First-principles data

Calculations on the Cu_Mo–S_Mo defect pair in Mo (space group Im-3m) (supercell with 108 lattice sites) with PBEsol on rescaled r2SCAN geometries (remark: not checked against measurements; only an order of magnitude, with no vibrational entropy) yield a log10 of the equilibrium association constant K = [XY]/([X][Y]) in dilute solution at 100 °C (pair and free-solute concentrations per host atom) of 3.8 and a log10 of the equilibrium association constant K = [XY]/([X][Y]) in dilute solution at 400 °C (pair and free-solute concentrations per host atom) of 2.1.